Calculated properties

orthorhombic Ca2GaZn [Amm2] by r2SCAN => N(E_F) 0.60 per eV per atom
La2Ni3CuSn4 [P-4m2] by r2SCAN => N(E_F) 0.50 per eV per atom
triclinic Ge8Yb3 [P-1] by r2SCAN => N(E_F) 0.64 per eV per atom
V17Mn3Si12 [Amm2] by r2SCAN => N(E_F) 0.55 per eV per atom
Ag2TeSe2 [C2/m] by r2SCAN+rVV10 => N(E_F) 0.21 per eV per atom
tetragonal PtTi3Zn2 [P4mm] by r2SCAN => N(E_F) 0.54 per eV per atom
monoclinic Li3NaO6Rh2 [C2/m] by r2SCAN => N(E_F) 0.30 per eV per atom
tetragonal AmCuOS [P4/nmm] by r2SCAN => N(E_F) 0.41 per eV per atom
orthorhombic Fe2Pd8Pt [Immm] by r2SCAN => N(E_F) 0.53 per eV per atom
cubic Co5NiTe8 [F-43m] by r2SCAN => N(E_F) 0.38 per eV per atom
Ti5Fe4Al [P4/mmm] by r2SCAN => N(E_F) 0.58 per eV per atom
monoclinic Hf2Mo3Si4 [P21/c] by r2SCAN => N(E_F) 0.58 per eV per atom
monoclinic RhTe4Ti2 [C2/m] by r2SCAN => N(E_F) 0.47 per eV per atom
tetragonal C2Eu [I4/mmm] by r2SCAN => N(E_F) 0.82 per eV per atom
hexagonal AgCeMg [P-62m] by r2SCAN => N(E_F) 0.87 per eV per atom
orthorhombic Ce3N4Y [Cmmm] by r2SCAN => N(E_F) 0.86 per eV per atom
Y6PS5 [C2/m] by r2SCAN => N(E_F) 0.39 per eV per atom
orthorhombic B4Cr3W3 [Amm2] by r2SCAN => N(E_F) 0.42 per eV per atom
tetragonal Nb4RhTa5 [P4/mmm] by r2SCAN => N(E_F) 1.09 per eV per atom
GdRu2SiP [I4mm] by r2SCAN => N(E_F) 0.32 per eV per atom
LaIrAl3 [I4mm] by r2SCAN => N(E_F) 0.56 per eV per atom
MgAu4Zn2In [R-3m] by r2SCAN => N(E_F) 0.26 per eV per atom
tetragonal Ir2LaSbSn [P4/nmm] by r2SCAN => N(E_F) 0.38 per eV per atom
trigonal S2Se4TiV2 [P3m1] by r2SCAN+rVV10 => N(E_F) 0.14 per eV per atom